Computed values

3C-SiC in F4̄3m, Bᵢ
functional: r²SCAN with HSE06 band edges
remark: a lower state may be missing
highest stable charge q: 3 e
lowest stable charge state q: 0.00 e

BHF₂ adsorbed on the W (110) facet
functional: detailed balance with unit sticking on rev-vdW-DF2
remark: this method missed its lab check on binding energies
base-10 logarithm of the desorption rate constant in s⁻¹ at 200 °C: 4.1
base-10 logarithm of the desorption rate constant in s⁻¹ at 300 °C: 6.3
base-10 logarithm of the desorption rate constant in s⁻¹ at 400 °C: 7.8

bare amorphous InGaZnO4, C atom (bonded to 3 H and C; C-C 1.53 Å; one of 3 alike) of intact adsorbed SiH3(NiPr2), coverage 0.86 per nm²
functional: r²SCAN ΔSCF on r²SCAN+rVV10 geometries
remark: its lab check passed, but had no case like this; one small patch, and a learned potential made the glass; partly dissociated, with a bond stretched by over 18%; at best metastable, as a reacted form is lower; a bond of the surface opens
carbon 1s ionisation energy referred to the adsorbate-free surface's vacuum level after calibration against a single measured line: 291.05 eV

Ga–Sn pair (neutral atoms, isolated), pair energy minus the sum of the isolated-atom energies, lowest state found
functional: scalar-relativistic CCSD(T)
remark: not checked against measurements
interatomic potential at 0.8 Å: 452.5 eV
interatomic potential at 0.9 Å: 281.0 eV
interatomic potential at 1 Å: 172.8 eV
interatomic potential at 1.1 Å: 107.2 eV
interatomic potential at 1.2 Å: 67.47 eV
interatomic potential at 1.3 Å: 43.11 eV